{"formula": "ordered Sr0.5Ca0.5CrO4", "sg": "#119", "xc": "GGA-PBEsol", "remark": "doubtful: two programs disagree under PBEsol", "lowest zone-centre optic mode frequency (negative when imaginary) [cm-1]": 51.40}
{"formula": "RhCo2Cu2Al5", "sg": "C2/m", "xc": "MACE-MPA-0 (machine-learned potential)", "lowest zone-centre optic mode frequency (negative when imaginary) [cm-1]": 75.15}
{"formula": "Ge2Si7C3", "sg": "Cm", "xc": "PET-MAD-S 1.6 (machine-learned potential)", "lowest zone-centre optic mode frequency (negative when imaginary) [cm-1]": 103.5}
{"formula": "YAuTe2", "sg": "#166", "xc": "GGA-PBEsol", "lowest zone-centre optic mode frequency (negative when imaginary) [cm-1]": -32.12}
{"formula": "GaVSe4", "sg": "#30", "xc": "GGA-PBEsol", "lowest zone-centre optic mode frequency (negative when imaginary) [cm-1]": 46.16}
{"formula": "CoPd2", "sg": "Cmcm", "xc": "r²SCAN", "lowest zone-centre optic mode frequency (negative when imaginary) [cm-1]": 116.8}
{"formula": "Y3NbO7", "sg": "#62", "xc": "r²SCAN", "lowest zone-centre optic mode frequency (negative when imaginary) [cm-1]": 30.18, "one-third of the trace of the high-frequency dielectric tensor": 4.395, "n_avg (long-wavelength limit, mean over directions)": 2.096}
{"formula": "WCo3Ni4", "sg": "#139", "xc": "EAM (force field)", "lowest zone-centre optic mode frequency (negative when imaginary) [cm-1]": 127.9}
{"formula": "Y3InN2", "sg": "#194", "xc": "PET-MAD-S 1.6 (machine-learned potential)", "lowest zone-centre optic mode frequency (negative when imaginary) [cm-1]": 41.66}
{"formula": "ordered In0.8Ga0.2As", "sg": "#82", "xc": "PET-OMat-S (machine-learned potential)", "lowest zone-centre optic mode frequency (negative when imaginary) [cm-1]": 61.17}
{"formula": "PbSn2S3", "sg": "P-3m1", "xc": "vdW-DF2", "lowest zone-centre optic mode frequency (negative when imaginary) [cm-1]": -57.79}
{"formula": "Sc4PAsBi2", "sg": "P2/m", "xc": "MACE-MPA-0 (machine-learned potential)", "lowest zone-centre optic mode frequency (negative when imaginary) [cm-1]": 57.04}